DFT results

1. C54-titanium disilicide, neutral titanium vacancy (V_Ti), 36-atom host supercell, Si-rich regime: DFT (LDA) (remark: doubtful: it includes the strain energy of another functional's geometry) E_f 2.22 eV
2. AsSSbTe₂ in No. 12: PBE0@PBE calculated lowest direct bandgap 1.335 eV
3. (100) CRu₂Si surface in No. 4, 8.8 Å thin film: DFT (PBE) (remark: doubtful: it includes the strain energy of another functional's geometry) surface energy per unit area 1.94 J/m^2
4. vanadium tungsten niobium sulfide VW₂NbS₈ in No. 25: DFT (LDA) density of states N(E) averaged over approximately E_F ± 0.4 eV 0.387 states/eV per atom, largest atomic spin magnetic moment 0.001 μB